Calculated properties

L10 IrV, Ga atom occupying an Ir lattice site, 12.5% Ga doping by r2SCAN+SOC => DOS within ~0.4 eV of E_F 0.881 states/eV per atom
Se (Pm-3m), P substituting for Se, 1 in 32 by PBEsol => DOS within ~0.4 eV of E_F 0.522 states/eV per atom